## monoclinic Cr2Sr3O8 in C2, neutral v_Sr (10-fold site), 26-atom cell
HSE12s results
net spin moment of the cell: 2 μB
largest spin moment on one atom: 1.020 μB

## monoclinic Mn3Rb2S4 in C2/m, neutral Mn_i, 36-atom cell, from the pure elements
DFT-PBEsol results
remark: not the ground state
formation energy: 0.90 eV

## orthorhombic Zn4MgS4Se(100) slab in Imm2, 7.7 Å film
r2SCAN+SOC results
remark: doubtful: it includes the strain energy of another functional's geometry
surface energy: 0.53 J/m²

## rock salt scandium monosulphide in Fm-3m, Cr_Sc, 1 in 16
DFT-PBEsol results
spin polarisation near the Fermi level: 5.43 %

## Pb4SnTe5 in Immm, (100) surface, 9.1 Å film
DFT (LDA) results
electron affinity: 3.98 eV

## tetragonal La2Mg in P4/mmm
DFT (r2SCAN) results
computed band gap: 0.00 eV

## Y8SiSe3S4 in R-3m, neutral Y interstitial, 32-atom cell
vdW-DF3-opt1 results
density of states within about 0.4 eV of the Fermi level: 0.449 states/eV per atom

## tetragonal GaCoFe in I4mm
DFT-PBEsol results
lowest optical phonon at the zone centre (negative if imaginary): 213.8 cm⁻¹

## trigonal Ga2Pd2ScLa in P-3m1
vdW-DF results
computed band gap: 0.00 eV

## monoclinic YbLaH2O4 in Pm
DFT-PBEsol results
remark: 4f levels left out
computed band gap: 3.74 eV

## monoclinic SnNiTiS3 in P21/m, freestanding sheet, 1 layer
hybrid DFT (HSE06) results
remark: doubtful: it includes the strain energy of another functional's geometry
formation energy: -0.81 eV per atom

## orthorhombic Bi2MgBa2(110) slab in Cmc21, 14.4 Å film
DFT-PBEsol results
surface energy: 0.67 J/m²